Within DFT-LDA, orthorhombic SrSnSe3 (strontium tin selenide) [Pnma] (remark: doubtful: it includes the strain energy of another functional's geometry) is found to have a formation energy of -1.01 eV atom⁻¹.
ZrSnS4 [P-3m1] was studied in r²SCAN (remark: doubtful: it includes the strain energy of another functional's geometry), where its formation energy equals -1.16 eV atom⁻¹.
A 2D form of SnTiS2Se2 was studied in GGA-PBEsol, where its formation energy equals -0.64 eV atom⁻¹.
trigonal ordered MoS0.5Se1.5 [P3m1] was studied in rev-vdW-DF2 (remark: doubtful: it includes the strain energy of another functional's geometry), where its formation energy equals -0.74 eV atom⁻¹.
Within r²SCAN, hexagonal HfTa2NbN4 (hafnium tantalum niobium nitride) [P-6m2] (P-6m2-ordered, unlike-pair fraction 20%) (remark: doubtful: it includes the strain energy of another functional's geometry) is found to have a formation energy of -1.40 eV atom⁻¹.
trigonal Pb3S2Se [P-3m1] was studied in GGA-PBE, where its formation energy equals -0.55 eV atom⁻¹.
Ga5AlN6 [Cm] was studied in AM05 (remark: doubtful: it includes the strain energy of another functional's geometry), where its formation energy equals -0.66 eV atom⁻¹.
tetragonal ordered NaMnAs0.5Sb0.5 [P4mm] was studied in PET-OMat-S (machine-learned potential) (remark: doubtful: it relaxed to a cell whose proportions differ from the given one's by over 8%), where its formation energy equals -0.20 eV atom⁻¹.
Within MACE-MPA-0 (machine-learned potential), RuWN2 [P4/mmm] is found to have a formation energy of 0.34 eV atom⁻¹.
Within GGA-PBEsol, PbZn4Se3Te2 [R3m] is found to have a formation energy of -0.45 eV atom⁻¹.
MgCdGe2O4 [Pm] was studied in DFT-LDA (remark: doubtful: it includes the strain energy of another functional's geometry), where its formation energy equals -1.55 eV atom⁻¹.
rhombohedral W2CSi [R-3m] was studied in DFT-LDA, where its formation energy equals 0.03 eV atom⁻¹.
Within GGA-PBEsol, trigonal ordered Hg0.5Zn0.5O [P3m1] is found to have a formation energy of -0.81 eV atom⁻¹.
Within DFT-LDA, monoclinic PtPdNi2Si4 (platinum palladium nickel silicide) [Pm] is found to have a formation energy of -0.63 eV atom⁻¹.
Within WC, tetragonal ordered BaZr0.5Ti0.5O3 [P4/mmm] (remark: doubtful: it includes the strain energy of another functional's geometry) is found to have a formation energy of -3.29 eV atom⁻¹.
WVSiN [Pmm2] was studied in revPBE (remark: doubtful), where its formation energy equals -0.28 eV atom⁻¹.
Within SCAN, W3Ag [P2/m] (remark: doubtful: it includes the strain energy of another functional's geometry) is found to have a formation energy of 0.58 eV atom⁻¹.
PbSiC2 [P3m1] was studied in PET-MAD-S 1.6 (machine-learned potential), where its formation energy equals 0.84 eV atom⁻¹.
corundum-type In2O3 was studied in GGA-PBEsol (remark: doubtful: it includes the strain energy of another functional's geometry), where its formation energy equals -1.66 eV atom⁻¹. In the lab, it shows a formation enthalpy of -925.92 kJ/mol (α, 298 K).
hexagonal intermetallic LiAg2 [P-62m] was studied in RPBE, where its formation energy equals -0.17 eV atom⁻¹.
Within DFT-LDA, rhombohedral intermetallic Co2NiCu2 [R3m] (remark: doubtful: it includes the strain energy of another functional's geometry) is found to have a formation energy of 0.04 eV atom⁻¹.
Within GGA-PBEsol, cubic Ba2TiPbO6 (barium titanium lead oxide) [Fm-3m] is found to have a formation energy of -2.50 eV atom⁻¹.
CuCdSnO3 [P4mm] was studied in DFT-LDA (remark: doubtful: it includes the strain energy of another functional's geometry), where its formation energy equals -0.91 eV atom⁻¹.
monoclinic AlB7N6P2 [Cm] was studied in PBE+D3(BJ), where its formation energy equals -0.50 eV atom⁻¹.